Simulation summary

At the HSE06 level, NbTaCr (Imma) shows a lowest optical phonon at the zone centre (negative if imaginary) of 99.81 cm⁻¹.

At the r2SCAN level, ordered In₀.₅Ga₀.₅BP₂ (Amm2) shows a lowest optical phonon at the zone centre (negative if imaginary) of 64.71 cm⁻¹.

According to PBEsol, Na₂GeBr₂Cl₂ (Cmmm) has a bulk modulus of 17 GPa.

According to HSE06, CdBiO₂I (I4mm) has a density of 7.641 g/cm³, a mean distance to the nearest neighbour of 2.476 Å, a lattice constant a of 3.957 Å, a lattice constant c of 13.34 Å and a mean distance from the Cd site to its 4 nearest neighbours of 2.281 Å.

According to PBEsol, Li₉BiSb₂ (Immm) has a mean distance from Bi to its 8 nearest neighbours of 2.862 Å.

At the HSE06+BSE level, ordered Cs₁.₅Li₀.₅Mo₀.₅W₀.₅O₄ (P3m1) shows a binding energy of the lowest direct exciton of 2.617 eV, an energy of the lowest bright exciton of 4.254 eV and a refractive index at 589 nm with excitons of 1.760.

At the r²SCAN0 level, Ta₂O₅ (Cmmm) (starting from the P2/m structure) shows a calculated band gap of 4.69 eV. In the lab, Ta2O5 (phase not stated) shows a band gap of 4.2 eV (300 K).

According to r2SCAN, GdTaO₄ (P2/c) (-1% (001) biaxial strain) has a lowest optical phonon at the zone centre (negative if imaginary) of 109.5 cm⁻¹.

At the PBEsol level, LaCo2Ga2B (P4/mmm) (remark: without LO-TO splitting) shows a top optical phonon of 560 cm⁻¹.

According to r2SCAN, CaF2-type PtAl₂ (-3.6% [001] uniaxial strain, lateral dimensions fixed) (remark: without LO-TO splitting) has a top optical phonon of 341 cm⁻¹.

At the PBEsol level, Al₃P₂As (P-4m2) (at p = 1 GPa) shows a volume of 21.0 Å³ per atom.

At the PET-OMAD-S (machine-learned potential) level, TaNb3Au2 (Amm2) (on the lattice of TaMo3Au2) (remark: without LO-TO splitting) shows a top optical phonon of 240 cm⁻¹.

At the PBEsol level, Hf₃VC₂N₂ (P4mm) shows an elastic constant C33 of 570.0 GPa, an elastic constant C44 of 152.2 GPa, a Poisson's ratio (Hill average) of 0.216, a longitudinal speed of sound in a polycrystal of 6.483 km/s, a transverse speed of sound in a polycrystal of 3.903 km/s and an elastic Debye temperature of 574.2 K.

According to LDA, L12 HfPt3 (Pm-3m) (-1.5% biaxial strain in the (001) plane) (remark: without LO-TO splitting) has a top optical phonon of 186 cm⁻¹.

At the PBEsol level, ordered LiMg₀.₅Zn₀.₅As (P-4m2) shows a bulk modulus of 54 GPa.

At the r2SCAN level, ordered Zn₀.₂Cd₀.₈Se (R3m) shows an energy of formation of -0.76 eV per atom.